* S4 Sb6 Se2 Te3 (Cm): r2SCAN+D3(BJ) a 21.05 Å, b 4.058 Å, unit-cell edge length c 10.11 Å, theoretical density 5.550 g/cm3, average nearest-neighbour interatomic distance 2.774 Å, conventional unit cell angle β 104.1 degrees
* Ca1 Fe2 P1 Si1 (I4mm): PBEsol a 3.852 Å, unit-cell edge length c 9.582 Å, theoretical density 4.925 g/cm3, average nearest-neighbour interatomic distance 2.363 Å, shortest interatomic distance 2.186 Å